DFT results

K2CO3 in P21/c was studied in DFT-r2SCAN, where its elastic constant (C11) equals 77.6 GPa, its elastic constant (C12) equals 26.1 GPa, its elastic constant (C13) equals 22.9 GPa, its elastic constant (C22) equals 56.3 GPa, its elastic constant (C23) equals 27.1 GPa and its elastic constant (C33) equals 28.7 GPa.

orthorhombic Nd3Cu4Sn4 in Immm was studied in DFT-r2SCAN, where its elastic constant (C44) equals 46.1 GPa, its elastic constant (C55) equals 55.0 GPa and its elastic constant (C66) equals 65.4 GPa.

monoclinic C18H20O8P2Pb in C2 was studied in r²SCAN+rVV10, where its elastic constant (C44) equals 8.2 GPa, its elastic constant (C55) equals 7.8 GPa, its elastic constant (C66) equals 4.4 GPa, its elastic constant (C15) equals 1.6 GPa, its elastic constant (C25) equals -1.0 GPa and its elastic constant (C35) equals 1.5 GPa.

monoclinic Cu2ZrTeS2 in C2/m was studied in DFT-r2SCAN, where its elastic constant (C44) equals 1.8 GPa, its elastic constant (C55) equals 20.8 GPa, its elastic constant (C66) equals 28.3 GPa, its elastic constant (C15) equals 18.1 GPa, its elastic constant (C25) equals 13.5 GPa and its elastic constant (C35) equals 17.1 GPa.

Within DFT-r2SCAN, hexagonal MgHf2Zn6 in P6/mmm is found to have an elastic constant (C11) of 200 GPa, an elastic constant (C12) of 55.3 GPa, an elastic constant (C13) of 63.7 GPa, an elastic constant (C33) of 154 GPa and an elastic constant (C44) of 67.9 GPa.

monoclinic In2GaF8 in C2/m was studied in DFT-r2SCAN, where its elastic constant (C11) equals 207 GPa, its elastic constant (C12) equals 43.2 GPa, its elastic constant (C13) equals 94.0 GPa, its elastic constant (C22) equals 208 GPa, its elastic constant (C23) equals 70.7 GPa and its elastic constant (C33) equals 136 GPa.

Within r²SCAN+rVV10, orthorhombic CsBaAsS4 in Pnma is found to have an elastic constant (C44) of 14.4 GPa, an elastic constant (C55) of 15.2 GPa and an elastic constant (C66) of 7.2 GPa.

Within DFT-r2SCAN, monoclinic Ti5S2 in C2/c is found to have an elastic constant (C46) of -8.8 GPa.

Within DFT-r2SCAN, Sc4As3P in Cmmm is found to have an elastic constant (C44) of 51.0 GPa, an elastic constant (C55) of 86.6 GPa and an elastic constant (C66) of 50.9 GPa.

Within DFT-r2SCAN, tetragonal NiRh4 in I4/m is found to have an elastic constant (C16) of -31.7 GPa.

Within DFT-r2SCAN, triclinic Sr2La2MgTi3O12 in P1 is found to have an elastic constant (C24) of 0.2 GPa, an elastic constant (C25) of 2.1 GPa, an elastic constant (C26) of -4.7 GPa, an elastic constant (C34) of 0.6 GPa, an elastic constant (C35) of 0.1 GPa and an elastic constant (C36) of -11.0 GPa.

orthorhombic Mn3RhP2 in Pmc2_1 was studied in DFT-r2SCAN, where its elastic constant (C11) equals 165 GPa, its elastic constant (C12) equals 78.1 GPa, its elastic constant (C13) equals 70.0 GPa, its elastic constant (C22) equals 230 GPa, its elastic constant (C23) equals 63.5 GPa and its elastic constant (C33) equals 160 GPa.

Within DFT-r2SCAN, tetragonal Sc3IrPd2 in P4/mmm is found to have an elastic constant (C11) of 184 GPa, an elastic constant (C12) of 107 GPa, an elastic constant (C13) of 117 GPa, an elastic constant (C33) of 182 GPa, an elastic constant (C44) of 56.1 GPa and an elastic constant (C66) of 52.9 GPa.

TiMo2Al in F-43m was studied in DFT-r2SCAN, where its elastic constant (C11) equals 211 GPa, its elastic constant (C12) equals 184 GPa and its elastic constant (C44) equals 97.3 GPa.

Within r²SCAN+rVV10, monoclinic Ti2TeSe6 in C2/m is found to have an elastic constant (C46) of 18.8 GPa.

tetragonal MgFe4Sn6 in I-42m was studied in DFT-r2SCAN, where its elastic constant (C11) equals 135 GPa, its elastic constant (C12) equals 32.1 GPa, its elastic constant (C13) equals 47.8 GPa, its elastic constant (C33) equals 125 GPa, its elastic constant (C44) equals 45.5 GPa and its elastic constant (C66) equals 29.5 GPa.

CuScSnSe3 in P21/m was studied in DFT-r2SCAN, where its elastic constant (C11) equals 81.7 GPa, its elastic constant (C12) equals 15.2 GPa, its elastic constant (C13) equals 27.2 GPa, its elastic constant (C22) equals 91.9 GPa, its elastic constant (C23) equals 27.7 GPa and its elastic constant (C33) equals 72.8 GPa.

Within r²SCAN+rVV10, orthorhombic Sr2CaS3 in Immm is found to have an elastic constant (C44) of 29.4 GPa, an elastic constant (C55) of 55.1 GPa and an elastic constant (C66) of 29.5 GPa.

Within r²SCAN+rVV10, rhombohedral Ge2SeS in R3m is found to have an elastic constant (C11) of 78.6 GPa, an elastic constant (C12) of 22.7 GPa, an elastic constant (C13) of 19.1 GPa, an elastic constant (C33) of 14.5 GPa, an elastic constant (C44) of 9.0 GPa and an elastic constant (C14) of -3.2 GPa.

Within DFT-r2SCAN, monoclinic CoInTaS3 in P2_1/m is found to have an elastic constant (C46) of 8.3 GPa.

Within DFT-r2SCAN, tetragonal V5MoRu4 in P4/mmm is found to have an elastic constant (C11) of 403 GPa, an elastic constant (C12) of 175 GPa, an elastic constant (C13) of 176 GPa, an elastic constant (C33) of 399 GPa, an elastic constant (C44) of 97.3 GPa and an elastic constant (C66) of 97.0 GPa.

Na4UO5 in I4/m was studied in DFT-r2SCAN, where its elastic constant (C16) equals -5.7 GPa.

Within r²SCAN+rVV10, Ba2Ge2Se5 in Pnma is found to have an elastic constant (C44) of 27.3 GPa, an elastic constant (C55) of 14.8 GPa and an elastic constant (C66) of 15.1 GPa.

Within DFT-r2SCAN, tetragonal ScPd9Ga2 in P4/mmm is found to have an elastic constant (C11) of 205 GPa, an elastic constant (C12) of 147 GPa, an elastic constant (C13) of 155 GPa, an elastic constant (C33) of 201 GPa, an elastic constant (C44) of 81.3 GPa and an elastic constant (C66) of 72.6 GPa.

monoclinic Ti5Rh6Ge in P2/m was studied in DFT-r2SCAN, where its elastic constant (C11) equals 331 GPa, its elastic constant (C12) equals 141 GPa, its elastic constant (C13) equals 160 GPa, its elastic constant (C22) equals 338 GPa, its elastic constant (C23) equals 132 GPa and its elastic constant (C33) equals 337 GPa.

rhombohedral Zn2CoWO6 in R3 was studied in r²SCAN+U, where its elastic constant (C15) equals 0.9 GPa.

Ta6IrSb in Pm-3 was studied in DFT-r2SCAN, where its elastic constant (C11) equals 414 GPa, its elastic constant (C12) equals 128 GPa and its elastic constant (C44) equals 76.6 GPa.

trigonal LaSc3Al8 in P3m1 was studied in DFT-r2SCAN, where its elastic constant (C11) equals 174 GPa, its elastic constant (C12) equals 41.7 GPa, its elastic constant (C13) equals 49.3 GPa, its elastic constant (C33) equals 135 GPa, its elastic constant (C44) equals 65.5 GPa and its elastic constant (C14) equals 1.3 GPa.

Within DFT-r2SCAN, trigonal CaCu2AgAs2 in P-3m1 is found to have an elastic constant (C11) of 151 GPa, an elastic constant (C12) of 76.9 GPa, an elastic constant (C13) of 56.1 GPa, an elastic constant (C33) of 68.3 GPa, an elastic constant (C44) of 23.9 GPa and an elastic constant (C14) of 21.0 GPa.

Within DFT-r2SCAN, monoclinic K2MgPt2O6 in C2/m is found to have an elastic constant (C44) of 31.7 GPa, an elastic constant (C55) of 30.2 GPa, an elastic constant (C66) of 73.6 GPa, an elastic constant (C15) of -12.4 GPa, an elastic constant (C25) of 15.7 GPa and an elastic constant (C35) of 1.5 GPa.

Within DFT-r2SCAN, monoclinic RuO(PO4) in C2/c is found to have an elastic constant (C44) of 49.6 GPa, an elastic constant (C55) of 145 GPa, an elastic constant (C66) of 58.5 GPa, an elastic constant (C15) of 62.7 GPa, an elastic constant (C25) of -4.4 GPa and an elastic constant (C35) of -57.4 GPa.

orthorhombic La4Pd3Ge in Pmm2 was studied in DFT-r2SCAN, where its elastic constant (C11) equals 98.7 GPa, its elastic constant (C12) equals 58.4 GPa, its elastic constant (C13) equals 54.3 GPa, its elastic constant (C22) equals 87.5 GPa, its elastic constant (C23) equals 60.9 GPa and its elastic constant (C33) equals 83.2 GPa.